GaP (F-43m) (fully relaxed (111)[-1-12] shear deformation) was studied in HSE06 on r2SCAN geometries (remark: on a coarse k-mesh that may miss the band edges), where its E_g at the highest stress reached with r2SCAN equals 0.00 eV.